Formula  Symmetry  Functional  Remark  Result
Zr9CoPd9Pb8Bi  P31m  DFT (r2SCAN)  -  mean atomic volume 21.7 Å³/atom
MgMnScO4  Cm  r2SCAN+U  -  mean atomic volume 11.3 Å³/atom
NiP (nickel monophosphide)  Cmc2_1  DFT (r2SCAN)  -  ρ_calc 6.08 g/cm3; formation energy ΔEcp relative to the most competing phases 45 meV atom⁻¹; atomisation energy per atom 4.46 eV per atom; electronic density of states at the Fermi level N(EF) 0.37 per eV per atom
BaYNiO4  P-1  r2SCAN+U  the magnetic order is undecided  total magnetic moment per atom 0.14 μB/atom